Calculated properties

Q: What does the learned potential PET-MAD, at its own relaxed structure and not DFT's give for Ba₆Rh₇Pt₃In₂ [P3̄m1, no. 164]?
A: The volume in a learned potential, at its own relaxed structure is 21.80 Å³ per atom, the formation energy in a learned potential, at its own relaxed structures is -0.434 eV per atom and the energy above rivals in a learned potential, at its own relaxed structures is 92 meV per atom.

Task: estimate the r²SCAN result for YCoSn [Pnma, no. 62].
Answer: net magnetic moment 0.0 μB/atom